First-principles data

Crystal & Space group & Method & Result \\
\hline
Co$_{3}$B$_{7}$O$_{13}$I & No. 161 & r²SCAN+U & absolute local spin moment on Co including SOC 2.58 μB \\
CoRhIrPt & No. 99 & r2SCAN & absolute local spin moment on Co including SOC 2.04 μB; absolute local spin moment on Rh including SOC 0.40 μB; absolute local spin moment on Ir including SOC 0.18 μB; absolute local spin moment on Pt including SOC 0.33 μB \\
CsBiVCl6 & P312 & r²SCAN+U+rVV10 & absolute local spin moment on V including SOC 2.50 μB; net spin magnetisation including spin-orbit coupling 2.99 μB per formula unit \\
PuPt$_{2}$Si$_{2}$ & No. 129 & r2SCAN & absolute local spin moment on Pu including SOC 4.69 μB \\
Ba$_{2}$PbNpO$_{6}$ & No. 12 & r2SCAN & absolute local spin moment on Np including SOC 0.97 μB \\
LiBa$_{4}$Pu$_{3}$O$_{12}$ & No. 12 & r²SCAN+U & absolute local spin moment on Pu including SOC 2.51 μB; net spin magnetisation including spin-orbit coupling 2.85 μB per formula unit \\
PuSI & No. 59 & r²SCAN+rVV10 & absolute local spin moment on Pu including SOC 4.57 μB; net spin magnetisation including spin-orbit coupling 4.86 μB per formula unit \\
SrPb$_{2}$OsO$_{6}$ & No. 14 & r2SCAN & absolute local spin moment on Os including SOC 0.87 μB; net spin magnetisation including spin-orbit coupling 1.90 μB per formula unit \\
YbFe4Sb12 & Im-3 & r2SCAN & absolute local spin moment on Fe including SOC 1.42 μB \\
Ce3Pu2TaN6 & C2/m & r2SCAN & absolute local spin moment on Ce including SOC 0.06 μB; absolute local spin moment on Pu including SOC 3.88 μB; net spin magnetisation including spin-orbit coupling 0.12 μB per formula unit \\
Am2PoO2 & I4/mmm & r2SCAN & absolute local spin moment on Am including SOC 5.33 μB; absolute local spin moment on Po including SOC 0.18 μB; net spin magnetisation including spin-orbit coupling 11.82 μB per formula unit \\
K2Cd2PuTe4 & C2/m & r²SCAN+rVV10 & absolute local spin moment on Pu including SOC 5.21 μB \\
InWO2 & C2/m & r²SCAN+U & absolute local spin moment on W including SOC 1.40 μB \\
Fr3RbHg2F9 & P-3m1 & r2SCAN & absolute local spin moment on Hg including SOC 0.16 μB; net spin magnetisation including spin-orbit coupling 0.97 μB per formula unit \\
Mn2AuC & P63/mmc & r2SCAN & absolute local spin moment on Mn including SOC 2.75 μB; absolute local spin moment on C including SOC 0.32 μB \\
Rb$_{3}$CePu$_{3}$S$_{8}$ & No. 166 & r²SCAN+rVV10 & absolute local spin moment on Ce including SOC 0.66 μB; absolute local spin moment on Pu including SOC 4.41 μB; net spin magnetisation including spin-orbit coupling 14.54 μB per formula unit \\